{"compound": "ferroelectric orthorhombic (Pca2_1) Hf₀.₅Zr₀.₅O₂(111) sandwiched between short-circuited Ir(111) electrodes", "system": "6 cation planes thick, ordered alloy, fcc Ir strained to fit the film, abrupt single-domain model, polarization counted from cubic fluorite, with 1/2 N added for each outermost cation at its top interface, polarized away from the top interface, at the interface that the polarization points away from", "method": "r2SCAN+rVV10", "remark": "not checked against measurements", "2D density of N(film)···Ir(electrode) close contacts [per nm²]": 13.3, "shortest N(film)–Ir(electrode) distance [angstrom]": 1.92, "avg. contact length, film N to electrode Ir [angstrom]": 1.98, "2D density of O(film)···Ir(electrode) close contacts [per nm²]": 4.4, "shortest O(film)–Ir(electrode) distance [angstrom]": 2.05, "avg. contact length, film O to electrode Ir [angstrom]": 2.08}